DFT results

| compound | symmetry | theory | distance to the next valence band [eV] |
|---|---|---|---|
| beryllium phosphide (Be3P2) | P42/nmc | r2SCAN | 0.00 |